Within ωB97M-V//r²SCAN+rVV10, N2O/α-cristobalite SiO2(101), surface groups: 2.4 OSiMe3 nm⁻² + 2.4 OH nm⁻² (coverage 0.61 per nm², reacted: CH3N2O (with CH3 from the surface, on Si)) (remark: not checked against measurements; one of several forms of this termination; other products may be lower) is found to have a reactive adsorption energy from the gas (negative if exothermic) of -0.89 eV. Within ωB97M-V//r²SCAN+rVV10, NF3 at the mono-H-terminated Si(111) surface, one H per topmost Si (coverage 0.87 per nm², reacted: split into NF2 (on Si) and F (on Si), 1 F-N bond opened) (remark: not checked against measurements; other products may be lower) is found to have a reactive adsorption energy from the gas (negative if exothermic) of -2.59 eV. Within HSE06-D3//r²SCAN+rVV10, atomic N adsorbed on aminated monoclinic HfO2(001), with 3.8 bridging NH2 and 3.8 bridging OH per nm² (coverage 0.95 per nm², reacted: N2H2 (with NH2 from the surface, on Hf)) (remark: not checked against measurements; the surface is metastable, as it has a lower form; other products may be lower) is found to have a reactive adsorption energy from the gas (negative if exothermic) of -2.85 eV. Within RPBE-D3//r²SCAN+rVV10, CF2 on Cl-terminated Si0.5Ge0.5(100)-(2×1), with one Cl per dimer atom (coverage 0.82 per nm², reacted: its C on 1 Ge and 1 Si, inserted into a surface bond, and in the surface 1 Ge-Si bond opened) (remark: not checked against measurements; one random arrangement of the alloy; other products may be lower) is found to have a reactive adsorption energy from the gas (negative if exothermic) of -1.57 eV. Within ωB97M-V//r²SCAN+rVV10, NH adsorbed on amorphous Al2O3 with 7.2 OH per nm² (coverage 0.90 per nm², reacted: NH2 (with H from the surface, on O)) (remark: not checked against measurements; one small patch, and a learned potential made the glass; the surface is metastable, as it has a lower form; other products may be lower) is found to have a reactive adsorption energy from the gas (negative if exothermic) of -2.15 eV. Within rev-vdW-DF2//r²SCAN+rVV10, HfCl4 adsorbate on a clean bixbyite In2O3(111) slab (coverage 0.56 per nm², reacted: split into HfCl3 (on In and O) and Cl (on In), 1 Hf-Cl bond opened) (remark: not checked against measurements; other products may be lower) is found to have a reactive adsorption energy from the gas (negative if exothermic) of -2.93 eV. Within RPBE-D3//r²SCAN+rVV10, SiCl4/m-ZrO2(001) (clean surface) (coverage 0.93 per nm², reacted: split into SiCl3 (on O and Zr) and Cl (on Zr), 1 Si-Cl bond opened) (remark: not checked against measurements; the surface is metastable, as it has a lower form; other products may be lower) is found to have a reactive adsorption energy from the gas (negative if exothermic) of -2.54 eV. Within vdW-DF2, O2 on W(110) precovered with 0.5 ML O in threefold hollow sites, (2×1) cell (coverage 0.88 per nm², reacted: split into 2 × O (on W), 1 O-O bond opened) (remark: not checked against measurements; other products may be lower) is found to have a reactive adsorption energy from the gas (negative if exothermic) of -7.41 eV.